{"formula": "CsS2Sb", "sg": "P21/c", "xc": "r2SCAN with independent particles and HSE06's gap, at 589 nm", "birefringence Δn at 589 nm for a photon energy below the direct gap": 0.468, "refractive index n at 589 nm (below the direct band gap)": 2.61}
{"formula": "La2MgTiO6", "sg": "P21/c", "xc": "r2SCAN with independent particles and HSE06's gap, at 589 nm", "birefringence Δn at 589 nm for a photon energy below the direct gap": 0.027, "refractive index n at 589 nm (below the direct band gap)": 2.15}